| crystal | symmetry | theory | result |
|---|---|---|---|
| monoclinic GeAs5 | No. 12 | DFT-PBEsol | average bond length from Ge to its 6 closest atoms 2.666 Å; average bond length from As to its 6 closest atoms 2.688 Å |
| Pd3NiGe4 | Pm | DFT (r2SCAN) | average bond length from Ge to its 6 closest atoms 2.542 Å |
| monoclinic Pd3NiSi2Ge2 | No. 6 | DFT (r2SCAN) | average bond length from Ge to its 6 closest atoms 2.509 Å; average bond length from Si to its 6 closest atoms 2.507 Å |
| Sn4PbGe3Se2Te6 | Pm | DFT-PBEsol | average bond length from Ge to its 6 closest atoms 2.991 Å; average bond length from Pb to its 6 closest atoms 3.103 Å |